Computed values

La₆O₄PbSn in Cmmm, #65 / SevenNet-0 (machine-learned potential) (remark: doubtful: the cell and its end members may not have kept one structure) / energy of mixing ΔE_mix (reference states: La₃SnO₂ and La₃PbO₂, both in space group I4/mmm) -0.919 meV atom⁻¹